{"formula": "Si(001)-2×1 with all other surface sites capped by H", "case": "band of the rock of SiH3 bonded to Ge (2 modes per cell) at the reacting site after the step SiH3Cl(g) → SiH3* + Cl* (at the two atoms of one dimer (bare Ge and bare Ge)), cell covering 2.4 square nanometres", "xc": "r²SCAN+rVV10", "remark": "not checked against measurements; this method's intensities are noisy on Si and Ge, and weak ones by twofold or more; the product may have lower forms", "out-of-plane IR intensity per cell [km/mol]": 0.6}